Calculated properties

## Bi2Mn2Ca (P-3m1, No. 164), neutral bismuth vacancy defect, 30-site supercell
r2SCANh results
total magnetization of the cell: 1 μB
largest local spin magnetic moment μ_spin: 4.495 μB

## CuPd3Y4 (Pmm2, No. 25), yttrium-site lanthanum (next to 7 Pd), 1 out of 16
GGA-PBEsol results
ΔE_sub: 0.3 eV

## Sc8C3O (R-3m, No. 166), scandium-site molybdenum (next to 3 C), 1 out of 16
r2SCAN meta-GGA results
unit cell dimension a: 6.540 Å
unit-cell parameter c: 16.03 Å
average of the 3 shortest interatomic distances from the doping site: 2.072 Å
atomic volume change ΔΩ/Ω0: -2.869 %

## cubic NiRbF3 (Pm-3m, No. 221), neutral fluorine vacancy defect, 30-site supercell
GGA-PBEsol results
remark: doubtful
total magnetization of the cell: 0.003 μB
largest local spin magnetic moment μ_spin: 1.524 μB

## AuAgNa2Te2 (P-6m2, No. 187)
GGA-PBEsol results
DOS within ~0.2 eV of EF: 0.028 states/eV per atom
Hill-averaged shear modulus GH: 12.69 GPa
Hill Young's modulus EH: 33.84 GPa
elastic constant C11: 98.74 GPa
elastic constant C12: 66.38 GPa
elastic constant C13: 13.83 GPa

## ZnMgO2 (Pmc21, No. 26), oxygen-site fluorine (next to 3 Mg and 1 Zn), 1 out of 16
SevenNet-0 (machine-learned potential) results
ΔE_sub: 0.0 eV

## Ga2NiSc (Cmcm, No. 63)
PET-OMat-S (machine-learned potential) results
E_f: -0.6 eV per atom

## RhCaN (P4/mmm, No. 123), (110) face, film thickness 5.0 Å
BLYP results
DOS within ~0.2 eV of EF: 0.375 states/eV per atom

## BaSrMgH6 (P3m1)
r2SCAN meta-GGA results
volume: 13 A^3/atom

## Cu5Pd4 (I4/mmm, No. 139), (100) face, film thickness 8.0 Å
WC results
WF: 4.5 eV

## TaRuCo2 (I4/mmm), (100) surface, 3.7 Å film
DFT-LDA results
remark: doubtful
WF: 4.2 eV

## Mo2NbHfN4 (P3m1, No. 156), neutral niobium on the hafnium site, 32-site supercell
r2SCAN meta-GGA results
average displacement of first-nearest-neighbor atoms away from the defect site: 0.002 Å
maximum atomic displacement in the host lattice: 0.042 Å

## Ni5ZrB2 (Immm, No. 71), (100) face, film thickness 8.4 Å
vdW-DF3-opt2 results
WF: 4.7 eV

## LiO (C2/m, No. 12), lithium-site magnesium, x_Mg = 6.25%
PBEsol+SOC results
total magnetization of the cell: 1 μB
largest local spin magnetic moment μ_spin: 0.400 μB
magnitude of the largest atomic orbital magnetic moment: 0.002 μB

## Sn3Ba, (0001) slab, thickness of about 8 Å, with substitution of the outermost Sn by Pb
GGA-PBEsol results
⟨dNN⟩: 3.256 Å
distance between the outermost atomic planes: 5.511 Å
first-neighbor distance from a substitutional site to the film's host atoms: 3.300 Å

## CuRh2 (P-3m1, No. 164), copper-site zinc, 1 out of 9
AM05 results
remark: doubtful: it includes the strain energy of another functional's geometry
ΔE_sub: -0.7 eV

## Ga4AlNP4 (P1, No. 1)
r2SCAN meta-GGA results
reciprocal of the direction-averaged inverse hole effective mass: 0.326 m_e
ΔE_mix vs. I-4 Al5NP4 and I-4 Ga5NP4: -7.804 meV/atom

## PtPdGe (P3m1, No. 156)
SevenNet-l3i5 (machine-learned potential) results
remark: doubtful: it relaxed to a cell whose proportions differ from the given one's by over 8%
Hill-averaged shear modulus GH: 17.87 GPa
Hill Young's modulus EH: 50.84 GPa
elastic constant C11: 194.8 GPa
elastic constant C12: 164.2 GPa
elastic constant C13: 108.1 GPa
elastic constant C33: 88.85 GPa

## MnKF2Cl2 (C2/m, No. 12), neutral potassium vacancy defect, 24-site supercell
GGA-PBEsol results
remark: not the ground state
total magnetization of the cell: 15 μB
largest local spin magnetic moment μ_spin: 3.125 μB

## BiTe2 (C2/m, No. 12), nanosheet, 3-layer
TM results
ionization potential: 4.5 eV

## FeMn5Ge3 (P63/mcm, No. 193), manganese-site copper (11-fold site), 1 out of 20
GGA-PBEsol results
DOS within ~0.4 eV of EF: 0.805 states/eV per atom
spin polarisation in the vicinity of the Fermi level: 0.20 %
total magnetization of the cell: 47.7 μB
largest local spin magnetic moment μ_spin: 2.288 μB

## Nb6BiSb (Pm-3)
PET-MAD-S 1.6 (machine-learned potential) results
ΔE_mix vs. Pm-3n Nb3Bi and Pm-3n Nb3Sb: -0.360 meV/atom

## NbW3Te8, sheet
PET-MAD-S 1.6 (machine-learned potential) results
E_f: -0.2 eV per atom

## NiCo3 (I4/mmm, No. 139)
GGA-PBEsol results
unit cell dimension a: 3.480 Å
unit-cell parameter c: 6.873 Å
ρ: 9.396 g cm⁻³
⟨dNN⟩: 2.445 Å
shortest interatomic distance: 2.445 Å